First-principles data

amorphous HfO2 with 6.7 OH per nm², reaction OH* + imidazole → N2C3H3* + H2O, 1.19 nm² cell, gas at 10 Pa; transition-state theory on HSE06-D3(BJ)//r²SCAN+rVV10 (remark: r2SCAN+rVV10 missed its lab check on sticking probabilities; one patch of a glass that a learned potential made; with estimated vibrations); base-10 logarithm of the unimolecular rate constant from the adsorbed state in s⁻¹ at 250 °C 7.2
amorphous SiO2 with 4.1 OH per nm², reaction O-[C5H13O2Si]* + Hf(NMe2)4 → O-Hf(NMe2)3* + [C5H13O2Si]NMe2 (Hf(NMe2)4 = tetrakis(dimethylamido)hafnium) at a full inhibitor layer of trimethoxy(propyl)silane (bound by Si(nPr)(OMe)3 + H* → SiC5H13O2* + CH4O; 2.8 per nm²), 1.45 nm² cell, gas at 10 Pa; transition-state theory on optB88-vdW//r²SCAN+rVV10 (remark: not checked against measurements; one patch of a glass that a learned potential made; the slab has a lower form; with estimated vibrations); base-10 logarithm of the unimolecular rate constant from the adsorbed state in s⁻¹ at 250 °C -18.3
amorphous Si3N4 with 4.3 NH2 and 4.3 NH per nm², reaction RuO4 → RuO4* (in which the surface's Si-N bond parts) at a full inhibitor layer of methanesulfonic acid (bound by MeSO3H + NH2* → CH3SO3* + NH3; 3.4 per nm²), less one molecule per cell,, 1.16 nm² cell, gas at 10 Pa; transition-state theory on optB88-vdW//r²SCAN+rVV10 (remark: not checked against measurements; a structure isn't fully relaxed; from a constrained structure, not a true saddle; its edge-sharing tetrahedra may be unusually reactive; one patch of a glass that a learned potential made; the slab has a lower form; with estimated vibrations); base-10 logarithm of the unimolecular rate constant from the adsorbed state in s⁻¹ at 250 °C -22.9
bare W(110), reaction [C2H5S]* + Hf(NMe2)4 → NMe2* + [C2H5S]Hf(NMe2)3 (Hf(NMe2)4 = tetrakis(dimethylamido)hafnium) at a full inhibitor layer of diethyl sulfide (bound by Et2S → C2H5S* + C2H5*; 2.7 per nm²), 1.48 nm² cell, gas at 10 Pa; transition-state theory on rev-vdW-DF2//r²SCAN+rVV10 (remark: not checked against measurements; from a constrained structure, not a true saddle; the constraint may raise the top; with estimated vibrations); base-10 logarithm of the unimolecular rate constant from the adsorbed state in s⁻¹ at 250 °C -11.8
amorphous Al2O3 surface with an OH density of 7.2 nm⁻², reaction Zr(NMe2)4 → Zr(NMe2)3* + NMe2* (Zr(NMe2)4 = tetrakis(dimethylamido)zirconium), 1.11 nm² supercell, gas pressure 10 Pa; transition-state theory on HSE06-D3(BJ)//r²SCAN+rVV10 (remark: r2SCAN+rVV10 missed its lab check on sticking probabilities; crowded by its periodic images; includes a surface proton's move; one patch of a glass that a learned potential made; other bonds change too; the saddle may be that of another motion; the slab has a lower form; with estimated vibrations); base-10 logarithm of the unimolecular rate constant from the adsorbed state in s⁻¹ at 250 °C 1.8
bare copper(111), reaction [C6H5S]* + Ru(tmm)(CO)3 → [C6H5S]Ru(tmm)(CO)2* + CO (Ru(tmm)(CO)3 = tricarbonyl(trimethylenemethane)ruthenium) at a full inhibitor layer of benzenethiol (bound by PhSH → C6H5S* + ½ H2; 5.4 per nm²), less one molecule per cell,, 1.48 nm² supercell, gas pressure 10 Pa; transition-state theory on optB88-vdW//r²SCAN+rVV10 (remark: not checked against measurements; a lower path may exist; from a constrained structure, not a true saddle; with estimated vibrations); base-10 logarithm of the unimolecular rate constant from the adsorbed state in s⁻¹ at 250 °C -32.3
bare ruthenium(0001), reaction AlMe3 → AlMe2* + Me* (AlMe3 = trimethylaluminium) at a full inhibitor layer of bis(dimethylamino)dimethylsilane (bound by SiMe2(NMe2)2 → SiC6H17N2* + ½ H2; 1.9 per nm²), 1.57 nm² supercell, gas pressure 10 Pa; transition-state theory on optB88-vdW//r²SCAN+rVV10 (remark: not checked against measurements; from a constrained structure, not a true saddle; the inhibitors move aside, over an unknown barrier; the top may be a constrained point on the way into the layer; with estimated vibrations); base-10 logarithm of the unimolecular rate constant from the adsorbed state in s⁻¹ at 250 °C 4.2
clean TiN (100) facet, reaction Zr(NMe2)4 → Zr(NMe2)3* + NMe2* (Zr(NMe2)4 = tetrakis(dimethylamido)zirconium), 1.16 nm² supercell, gas pressure 10 Pa; transition-state theory on optB88-vdW//r²SCAN+rVV10 (remark: r2SCAN+rVV10 missed its lab check on sticking probabilities; crowded by its periodic images; with estimated vibrations); base-10 logarithm of the unimolecular rate constant from the adsorbed state in s⁻¹ at 250 °C 2.1
hydroxylated (-111) surface of monoclinic ZrO2, with 4.5 bridging OH groups per nm², reaction O-[C3H9Si]* + Hf(NMe2)4 → O-Hf(NMe2)3* + [C3H9Si]NMe2 (Hf(NMe2)4 = tetrakis(dimethylamido)hafnium) at a full inhibitor layer of (dimethylamino)trimethylsilane (bound by SiMe3(NMe2) + H* → SiC3H9* + C2H7N; 3.0 per nm²), 1.33 nm² supercell, gas pressure 10 Pa; transition-state theory on rev-vdW-DF2//r²SCAN+rVV10 (remark: not checked against measurements; from a constrained structure, not a true saddle; with estimated vibrations); base-10 logarithm of the unimolecular rate constant from the adsorbed state in s⁻¹ at 250 °C -35.3
bare NiAl(110), reaction RuCp2 → Ru(C5H5)* + C5H5* (RuCp2 = bis(cyclopentadienyl)ruthenium), 0.92 nm² cell, gas at 10 Pa; transition-state theory on rev-vdW-DF2//r²SCAN+rVV10 (remark: this method missed its lab check on sticking probabilities; a higher saddle may lie on the way; a lower path may exist; other bonds change too; the saddle covers only part of the step; with estimated vibrations); base-10 logarithm of the unimolecular rate constant from the adsorbed state in s⁻¹ at 250 °C -2.0
amorphous Ta2O5 surface with an OH density of 4.7 nm⁻², reaction O-H* + RuCpEt(CO)2 → O-RuEt(CO)2* + CpH (RuCpEt(CO)2 = dicarbonyl(cyclopentadienyl)(ethyl)ruthenium), 1.27 nm² supercell, gas pressure 10 Pa; transition-state theory on HSE06-D3(BJ)//r²SCAN+rVV10 (remark: r2SCAN+rVV10 missed its lab check on sticking probabilities; one patch of a glass that a learned potential made; the slab has a lower form; with estimated vibrations); base-10 logarithm of the unimolecular rate constant from the adsorbed state in s⁻¹ at 250 °C -1.3
Si(100)-(2×1), with one H on each dimer atom, reaction Si-H* + SiH3Cl → Si-SiH3* + HCl, 1.18 nm² cell, gas at 10 Pa; transition-state theory on ωB97M-V//r²SCAN+rVV10 (remark: r2SCAN+rVV10 missed its lab check on sticking probabilities; with estimated vibrations); base-10 logarithm of the unimolecular rate constant from the adsorbed state in s⁻¹ at 250 °C -6.0
amorphous Si2N2O (1.7 NH2/nm², 3.4 OH/nm², 3.4 NH/nm²), reaction O-H* + PCl3 → O-PCl2* + HCl, 1.18 nm² supercell, gas pressure 10 Pa; transition-state theory on HSE06-D3(BJ)//r²SCAN+rVV10 (remark: r2SCAN+rVV10 missed its lab check on sticking probabilities; its edge-sharing tetrahedra may be unusually reactive; one patch of a glass that a learned potential made; the slab has a lower form; with estimated vibrations); base-10 logarithm of the unimolecular rate constant from the adsorbed state in s⁻¹ at 250 °C 0.6
bare molybdenum(110), reaction [C5H4N]* + Mo(NtBu)2(NMe2)2 → NMe2* + [C5H4N]Mo(NtBu)2(NMe2)* (Mo(NtBu)2(NMe2)2 = bis(tert-butylimido)bis(dimethylamido)molybdenum) at a full inhibitor layer of pyridine (bound by pyridine → C5H4N* + ½ H2; 4.6 per nm²), less one molecule per cell,, 1.54 nm² supercell, gas pressure 10 Pa; transition-state theory on rev-vdW-DF2//r²SCAN+rVV10 (remark: not checked against measurements; from a constrained structure, not a true saddle; its electronic state is in doubt; with estimated vibrations); base-10 logarithm of the unimolecular rate constant from the adsorbed state in s⁻¹ at 250 °C -9.2